Q: What does r²SCAN give for crystalline BP (F-43m) containing 6.25 Mg_B impurities per hundred B sites (2.7×10²¹ cm⁻³) (periodic dopant array, charge state q = 0, cell fixed to the undoped r2SCAN lattice, local symmetry -43m) (remark: not checked against measurements)?
A: The mean nearest-neighbour distance of magnesium is 2.275 Å, the shift of Mg away from its nominal lattice site is 0.00 Å and the mean undoped-host bond length at the substitution site is 1.964 Å.